Simulation summary

1. SrCdO2 in Pmmn: HSE theoretical direct gap Eg^dir 3.40 eV
2. SrCuBSe3 in P63/m: HSE theoretical direct gap Eg^dir 2.86 eV, theoretical Eg (with SOC) 2.76 eV, theoretical density 4.11 g/cc, energy relative to the most stable decomposition products 46 meV/atom